LaHfGe₃ (No. 194) / r²SCAN / resistivity times mean free path along worst axis 32.1 ×10⁻¹⁶ Ω m²